- bismuth tribromide (Cmcm, No. 63): r²SCAN+D4 computed band gap 2.43 eV
- Cs2NiTe4 (Cmcm): HSE06 computed band gap 1.17 eV
- SrAuH (P-6m2): HSE06 computed band gap 2.14 eV
- CuGaBr4 (P-42c, No. 112): r²SCAN+rVV10 computed band gap 1.99 eV